First-principles data

hexagonal magnesium zirconium indium carbide (MgZr4InC2) in No. 187, neutral V(Mg), 32 atoms per supercell, pure elements as reference by HSE (remark: doubtful: it includes the strain energy of another functional's geometry) → formation enthalpy 1.86 eV
rhombohedral Ir-Co-Al compound Ir2CoAl4 in No. 166, neutral Al(i), 28 atoms per supercell, pure elements as reference by mBEEF (remark: doubtful: it includes the strain energy of another functional's geometry) → formation enthalpy -0.63 eV
rhombohedral Au2GeSb in No. 166, neutral V(Au), 28 atoms per supercell, pure elements as reference by HSE (remark: doubtful: it includes the strain energy of another functional's geometry) → formation enthalpy -0.01 eV
rhombohedral Y2Fe17, neutral V(Y), Y-rich limit, 38-atom supercell by GGA-PBEsol → formation enthalpy 5.39 eV